Calculated properties

In interstitial near the amorphous Al2O3/amorphous InGaZn4O7 interface, 0.7 Å into the amorphous InGaZn4O7 from interface 2, bonded to 5 O at charge +3, bonded to 5 O at charge +1 | TASK (remark: one site in one model; one charge is only metastable; the glass itself may hold the carrier; includes a wider rearrangement of the stack; the defect moves or rebonds away from this site; not converged with the cell's size; the same calculation in HSE06 missed its lab check) | (+3/+2) charge transition level above the VBM of amorphous InGaZn4O7: 2.32 eV
O interstitial near the amorphous HfO2/amorphous InGaZn4O7 interface, 0.5 Å into the amorphous InGaZn4O7 from interface 1, bonded to 2 O at charge +2, bonded to 2 Hf + 1 Zn at charge -2 | DFT-HSE06 (remark: one site in one model; the defect moves or rebonds away from this site; its depth differs with its charge; this method missed its lab check) | (+2/0) charge transition level above the VBM of amorphous InGaZn4O7: 1.02 eV | (+2/0) charge transition level below the CBM of amorphous InGaZn4O7: 1.46 eV | (+2/0) charge transition level above the VBM of amorphous HfO2: 0.76 eV | (+2/0) charge transition level below the CBM of amorphous HfO2: 4.80 eV